oxygen vacancy in amorphous Ga–Zn–O (Ga:Zn = 1:5), realization no. 4 of the 150-atom cell; DD-PBE0 (remark: a learned potential made the glass; not checked against measurements); long-range migration barrier from the deepest site (charge +2): 1.53 eV